Calculated properties

Bis(ethylcyclopentadienyl)ruthenium adsorbed on a full inhibitor layer of butyltrihydroxysilane (bound by Si(nBu)(OH)3 + H* → SiC4H11O2* + H2O; 2.8 per nm²) on amorphous SiO2 with 4.1 OH per nm² (1.45 nm² cell, gas at 10 Pa) was studied in transition-state theory on ωB97M-V//r2SCAN+rVV10 (remark: not checked against measurements; one patch of a glass that a learned potential made; the slab has a lower form; with estimated vibrations), where its log10 of the equilibrium site occupancy (fraction of sites) by the intact molecule at 250 °C, neglecting reactions equals -5.1.
Within transition-state theory on optB88-vdW//r2SCAN+rVV10, HfCl4 adsorbed on a full inhibitor layer of dichlorodimethylsilane (bound by SiMe2Cl2 + H* → SiC2H6Cl* + HCl; 2.6 per nm²) on amorphous Si3N4 with 4.3 NH2 and 4.3 NH per nm² (1.16 nm² cell, gas at 10 Pa) (remark: not checked against measurements; one patch of a glass that a learned potential made; the slab has a lower form; with estimated vibrations) is found to have a log10 of the equilibrium site occupancy (fraction of sites) by the intact molecule at 250 °C, neglecting reactions of -8.3.